Simulation summary

Crystal  Symmetry  Case  Functional  Remark  Energy of formation [eV]
ordered Sn0.75Ge0.25O2  Immm, #71  neutral Ge_Sn (site 1 of 2), 24-atom supercell, elemental reference states  r2SCAN meta-GGA  doubtful  0.65
MgZrNb2O8  P2  neutral O vacancy (site 3 of 4), 48-atom cell, from the pure elements  r2SCAN meta-GGA  -  6.82
Mg2Cd3Te5  Cm  neutral Te vacancy (site 2 of 5), 30-atom cell, from the pure elements  r2SCAN meta-GGA  -  3.51
GaSI  Pmn2_1, #31  neutral Va_S, 36-atom supercell, elemental reference states  vdW-DF2  doubtful: it includes the strain energy of another functional's geometry  2.29
InCu2Se2S  Cc, #9  neutral Va_Se (next to 3 Cu and 1 In), 36-atom supercell, elemental reference states  DFT (PBEsol)  -  1.94
ZrLaTe3  C2/m, #12  neutral Va_Zr, 30-atom supercell, elemental reference states  DFT-LDA  doubtful: it includes the strain energy of another functional's geometry  2.21
Si3CGe2  Cm, #8  neutral Ge_i, 36-atom supercell, elemental reference states  DFT (PBEsol)  -  2.47
Cd4Hg2S3Te3  P1  neutral Te-on-Cd antisite (site 2 of 4), 24-atom cell, from the pure elements  DFT (PBEsol)  -  2.37
Ru  -  neutral Ru_i, 36-atom supercell, elemental reference states  GFN1-xTB (tight binding)  -  7.28
Zr2Hf2SSe7  P3m1, #156  neutral Hf_i, 48-atom supercell, elemental reference states  rVV10  -  -0.62
Zn3Cd4S5Te2  R3m, #160  neutral Cu_i, 42-atom supercell, elemental reference states  PET-OMat-S (machine-learned potential)  -  1.22
HfAg2Cl6  -  neutral Va_Hf in a sheet, 36-atom supercell, elemental reference states  MACE-MPA-0 (machine-learned potential)  -  9.31